Simulation summary

gaseous TePh2, name: diphenyltellurium by ωB97M-V//ωB97X-D3(BJ) (remark: the ion is at best metastable) → carbon 2p content of the orbital containing the added electron in the relaxed negative ion 37 %, tellurium 5p content of the orbital containing the added electron in the relaxed negative ion 34 %, carbon 2s content of the orbital containing the added electron in the relaxed negative ion 12 %, tellurium 5s content of the orbital containing the added electron in the relaxed negative ion 8 %, share of the attached electron's orbital in the relaxed anion not accounted for by the isolated atoms' occupied shells 7 %, root-mean-square (RMS) radius of the orbital occupied by the extra electron in the geometry-optimized anion 2.4 Å
gaseous Hf(vinyl)(NMe2)3, name: tris(dimethylamido)(vinyl)hafnium by ωB97M-V//ωB97X-D3(BJ) (remark: the ion is at best metastable) → carbon 2p content of the orbital containing the added electron in the relaxed negative ion 51 %, hafnium 5d content of the orbital containing the added electron in the relaxed negative ion 39 %, share of the attached electron's orbital in the relaxed anion not accounted for by the isolated atoms' occupied shells 7 %, root-mean-square (RMS) radius of the orbital occupied by the extra electron in the geometry-optimized anion 2.2 Å